* formation of AlH3* and N(CH3)3* from AlH3(N(CH3)3)* on the Al3Ta(110) surface terminated by Al atoms: r2SCAN+rVV10//rev-vdW-DF2 (remark: this method puts whole depositions too far uphill) ΔrE for separately adsorbed species -0.20 eV
* *PF3 → *PF2 + *F over Rh(211): RPBE//rev-vdW-DF2 (remark: not checked against measurements) ΔrE for separately adsorbed species -0.03 eV
* surface reaction RuO(OH)_ads → RuO_ads + OH_ads over Ru(0001): rev-vdW-DF2 (remark: this method puts whole depositions too far uphill) ΔrE for separately adsorbed species 0.28 eV
* reaction acac* → CH3CCHC(CH3)O* + O* on Al-terminated RuAl(100), acac: acetylacetonate: RPBE//rev-vdW-DF2 (remark: not checked against measurements) ΔrE for separately adsorbed species -0.19 eV
* a-Al2O3 (7.2 OH/nm²), reaction Mo(CO)6 → Mo(CO)5* + CO at a full inhibitor layer of (dimethylamino)dimethyl(octyl)silane (bound by SiMe2(nOct)(NMe2) + H* → SiC10H23* + C2H7N; 2.7 per nm²), less one molecule per cell,, 1.11 nm² cell: r2SCAN+rVV10 (remark: not checked against measurements; one patch of a glass that a learned potential made; the separated products may be too high; the slab has a lower form) ΔEr for non-interacting reactants going to non-interacting products 0.89 eV
* hydroxylated monoclinic ZrO2 (-111) surface with a bridging OH density of 4.5 nm⁻², reaction O-H* + Ru(tmm)(CO)3 → O-Ru(CO)3(tmm·H)* (Ru(tmm)(CO)3 = tricarbonyl(trimethylenemethane)ruthenium) at a full inhibitor layer of butylphosphonic acid (bound by BuPO3H2 + OH* → PC4H10O3* + H2O; 4.5 per nm²), less one molecule per cell,, 1.33 nm² cell: HSE06-D3(BJ)//r2SCAN+rVV10 (remark: not checked against measurements; the reference layer relaxed to a lower form) ΔE_rxn (separated reactants → adsorbed products) 1.98 eV
* *CH2NH → *CH2N + *H over Pt(111): RPBE//rev-vdW-DF2 (remark: not checked against measurements) ΔrE for separately adsorbed species 0.26 eV
* surface reaction SiH3F* → SiH3* + F* on the Si-terminated MnP-type RhSi(011) surface (axes b < a < c): optB88-vdW//rev-vdW-DF2 (remark: not checked against measurements) ΔrE for separately adsorbed species -0.98 eV
* amorphous Si3N4 with 4.3×10¹⁴ cm⁻² NH2 and 4.3×10¹⁴ cm⁻² NH, reaction C11H19O2* + H2 → Hthd + H* at a full inhibitor layer of 2,2,6,6-tetramethyl-3,5-heptanedione (enol) (bound by Hthd + NH2* → C11H19O2* + NH3; 1.7 per nm²), 1.16 nm² cell: optB88-vdW//r2SCAN+rVV10 (remark: r2SCAN+rVV10 missed its lab check on layers' densities and losses; its edge-sharing tetrahedra may be unusually reactive; one patch of a glass that a learned potential made; the slab has a lower form) ΔE_rxn (separated reactants → adsorbed products) 0.36 eV, ΔEr for non-interacting reactants going to non-interacting products 1.49 eV, by-product desorption energy 1.12 eV
* the reaction (Cp)* + O* → cyclo[CCHCHCHCH]* + OH* on Ir(211): rev-vdW-DF2 (remark: not checked against measurements) ΔrE for separately adsorbed species 0.40 eV
* the reaction OH* → H* + O* on Si-terminated tetragonal MoSi2(112) precovered with 12.1 O per nm², 1.24 nm² cell: rev-vdW-DF2 (remark: not checked against measurements; the surface itself rearranges; the layer rearranges into a higher form than its reference, and a lower one may exist; the layer has a lower arrangement that the search missed; may include a further rebuilding of the surface) ΔrE for separately adsorbed species 0.71 eV
* N2_ad → 2 N_ad on Mo(110) with a preadsorbed O layer of 10.7 atoms nm⁻², 1.12 nm² cell: rev-vdW-DF2 (remark: not checked against measurements; the layer rearranges into a higher form than its reference, and a lower one may exist; the layer has a lower arrangement that the search missed) ΔrE for separately adsorbed species -2.53 eV
* the reaction CH2CHO* + O* → CHCHO* + OH* on W(110): RPBE//rev-vdW-DF2 (remark: not checked against measurements) ΔrE for separately adsorbed species 0.78 eV
* *H2O → *OH + *H over Co(0001): optB88-vdW//rev-vdW-DF2 (remark: not checked against measurements) ΔrE for separately adsorbed species -0.66 eV
* the reaction CH3N(CH3)CHC* → N(CH3)2* + CHC* on Al/Ni-terminated NiAl(110): optB88-vdW//rev-vdW-DF2 (remark: not checked against measurements) ΔrE for separately adsorbed species 0.46 eV
* 4H-SiC (11-20) surface with the remaining sites H-covered, reaction SiH2(g) → SiH2* (addition to dangling bonds; one Si atom bonds to the bare site) at a bare Si atom, a neighbouring C bears H, 1.07 nm² cell: r2SCAN+rVV10 (remark: not checked against measurements; a structure isn't fully relaxed) E(product) − E(separated reactants) -2.75 eV